First-principles data

Calculations on the reaction HCOOH* → CHOH* + O* on Rh(111) precovered with 3.0 PF3 per nm² (1.01 nm² cell) with RPBE//rev-vdW-DF2 (remark: an adsorbed state may be short-lived; the barrier may be too high, as the path starts above the reactants' lowest state) yield an activation energy of the reverse reaction from the separately adsorbed products of 0.75 eV.
Calculations on HI* decomposition into H* + I* on aluminum/nickel-terminated NiAl(110) with 7.5 I per nm² already adsorbed (supercell area of 0.94 nm²) with rev-vdW-DF2 (remark: this method missed its lab check on clean surfaces' barriers; the layer rearranges into a higher form than its reference, and a lower one may exist; the barrier may be too high, as the path starts above the reactants' lowest state) yield an activation energy of the reverse reaction from the separately adsorbed products of 0.80 eV.
With RPBE//rev-vdW-DF2, we obtain for N(CH₃)₂(ads) → CH₃NCH₂(ads) + H(ads) on NbSi₂(101̄2) (Si termination, Si precoverage 13.7 nm⁻²) (supercell area of 1.53 nm²) (remark: the surface itself rearranges; the layer rearranges into a lower form than its reference; the layer has a lower arrangement that the search missed) an activation energy of the reverse reaction from the separately adsorbed products of 1.00 eV.
Calculations on cleavage of SiH₂I₂* into SiH₂I* and I* on CoSi(100) with Co/Si termination and 5.1 preadsorbed I per nm² (supercell area of 1.17 nm²) with rev-vdW-DF2 (remark: this method missed its lab check on clean surfaces' barriers; the layer rearranges into a higher form than its reference, and a lower one may exist; the search may have missed a lower arrangement of the layer; only an estimate, as no saddle converged) yield an activation energy of the reverse reaction from the separately adsorbed products of 0.44 eV.
Calculations on the reaction CH3OH* → CH3* + OH* on Ru(10-15) precovered with 8.9 O per nm² (1.35 nm² cell) with RPBE//rev-vdW-DF2 (remark: the layer rearranges into a higher form than its reference, and a lower one may exist; the search may have missed a lower arrangement of the layer) yield an activation energy of the reverse reaction from the separately adsorbed products of 1.55 eV.
Calculations on the reaction SiH4* + Cl* → SiH3* + HCl* on Si-terminated PtSi(011) (axes b < a < c) precovered with 6.3 Cl per nm² (supercell area of 1.58 nm²) with optB88-vdW//rev-vdW-DF2 (remark: the same calculation in rev-vdW-DF2 missed its lab check on clean surfaces' barriers; the surface itself rearranges; only an estimate, as no saddle converged) yield an activation energy of the reverse reaction from the separately adsorbed products of 0.86 eV.